Simulation summary

PbCsIClBr in Pmmm, no. 47 by PBE+D3 -> formation energy referenced to the P4/mmm phases of CsPbCl₂Br and CsPbI₂Br 11.20 meV atom⁻¹